Simulation summary

With DD-PBE0 on HSE06 geometries, we obtain for the point defect Pd_Mg in magnesium oxide (MgO) (charge -1, spin 1/2, about D4h symmetry, nucleus: Pd with 6 O at 2.24 to 2.38 Å, part of the defect and with the most spin) a net spin on the atom (in its Voronoi cell) of 0.800 electrons.

Calculations on the aqueous [Pd(HSO4)(H2O)3]⁺ ion (square planar, singlet, ligand bound by 1 sulfuryl O, protonated at sulfuryl O; ligand, in any protonation state: sulfate) with ωB97M-V/SMD//B3LYP-D4 with no outer waters yield a Wiberg bond order from Pd to the ligand's sulfuryl O of 0.36, a lowest Wiberg bond order from Pd to water of 0.32 and a highest Wiberg bond order from Pd to water of 0.34.